crystal, theory, "log10 of the reverse rate coefficient in s⁻¹ per surface site at 300 °C, for unit coverages of the reacting species", log10 of the reactive sticking probability at 300 °C
reaction Al(CH3CH(CH2)CH3)2(CH2CHCH2)* → Al(CH3CH(CH2)CH3)2* + CH2CHCH2* on Al/Ni-terminated NiAl(110), harmonic transition-state theory on RPBE//rev-vdW-DF2, 6.9, -10.4